Calculated properties

a mean-field microkinetic model on RPBE//rev-vdW-DF2 (worse than guessing on published processes) predicts that thermal ALD of Rh on Rh(111) from Rh(acac)(cod), then HCOOH (doses: 10 Pa for 2 s then 100 Pa for 10 s, with 5 s purges, acac: acetylacetonate, cod: 1,5-cyclooctadiene) (remark: this model missed its lab check; the model has no sink for the precursor's carbon, so any that stays limits growth; no growth of Rh; that may be false, as this functional puts deposition too far uphill) has a net Rh deposition per ALD cycle at 100 °C of 0.00 atoms/nm², a net Rh deposition per ALD cycle at 200 °C of 0.00 atoms/nm², a net Rh deposition per ALD cycle at 300 °C of 0.00 atoms/nm² and a net Rh deposition per ALD cycle at 400 °C of 0.00 atoms/nm².
a mean-field microkinetic model on r2SCAN+rVV10//rev-vdW-DF2 (worse than guessing on published processes) gives thermal ALD of RhSi on Si-terminated MnP-type RhSi(011) (axes b < a < c) from [RhCl(CO)2]2, then SiCl4, then H2 (doses: 10 Pa for 2 s then 100 Pa for 10 s then 100 Pa for 10 s, with 5 s purges) (remark: this model missed its lab check; growth from the precursor alone may be false; the model has no sink for the precursor's carbon, so any that stays limits growth; saturation is unsure, as dense layers rebuild the surface; no growth of RhSi, with solid C favoured; that may be false, as this functional puts deposition too far uphill; not yet steady) a net Rh deposition per ALD cycle at 100 °C of 0.0085 atoms/nm² and a net Si deposition per ALD cycle at 100 °C of 0.00 atoms/nm².